Simulation summary

r2SCAN on r2SCAN+rVV10 geometries predicts that a surface Si atom (bonded to H and 3 Si; 0.3 Å below the adsorbate-free surface's top heavy atom) beside reacted H2S (split into SH (on Si) and H (on Si)) on clean Si(100)-p(2×2) surface with asymmetric dimers (adsorbate coverage of 0.85 per nm²) (remark: other products may be lower) has a Bader charge of Si (ground state) of 0.73 e and a Bader charge of Si (with the core hole, counting its charge) of -0.71 e.
DFT (r2SCAN) gives a complex of H at an interstitial site and substitutional C on the O site (H_i–C_O) in low quartz (SiO2) (charge -1, atom: Si with 3 O at 1.65 to 1.66 Å and 1 C at 1.73 Å, 1.7 Å from the defect) a Bader charge of Si (ground state) of 3.09 e and a change in the Bader charge of Si (from the perfect crystal) of -0.14 e.